Computed values

dangling bond on an O atom bonded to one Si, near the interface between SiO2 and Si(001), model 2, 3.8 Å into the amorphous SiO2 from interface 2 / HSE (remark: one site in one model; shallow levels aren't counted; its depth differs with its charge) / stable charge state throughout the Si band gap: -1 e